Computed values

Q: What does PBE give for tetragonal KLaMg2O4 [No. 123]?
A: The computed Eg is 1.08 eV.